compound	symmetry	system	method	remark	A_iso(⁷⁵As) [MHz]	⁷⁵As anisotropic hyperfine constant b (A∥ = a + 2b) [MHz]
zinc-blende GaAs	F-43m	vacancy of Ga, charge -2, spin 1/2, about C3v symmetry, nucleus: As with 3 Ga at 2.45 to 2.46 Å, with the most spin	DD-PBE0 on HSE06 geometries	sensitive to the k-mesh; the isotropic part lacks core polarization	290	141